First-principles data

## bilayer of PtSSe (Se-Pt-S from the bottom) on GaS with its upper layer shifted 5/6 of the cell's long diagonal from AbbA AcB stacking, A/B/C positions listed from the lowest plane, anions capitalized, commensurate cell from straining to a common lattice, AbbA BaC is at 1/3
r²SCAN+rVV10 results
remark: not checked against measurements
stacking energy relative to AbbA BaC: 43.57 meV per unit cell
interlayer distance between facing atomic planes: 3.586 angstrom
electrostatic potential offset between vacuum plateaus (top minus bottom): -802.4 mV